Task: estimate the r2SCAN+rVV10 + transition-state theory with a kT/h prefactor result for a near-interface Si dangling bond with three O back-bonds at SiO2/Si(110) (4.3 Å into the amorphous SiO2 from interface 2, total charge 0, reaction: Si-H + HCl → Si-Cl + H2) (remark: one path at one site in one model; the reactants have a lower arrangement; not checked against measurements).
Answer: log10(kf/s⁻¹) with zero-point energy correction at 125 °C 1.2 and log10(kf/s⁻¹) with zero-point energy correction at 400 °C 6.2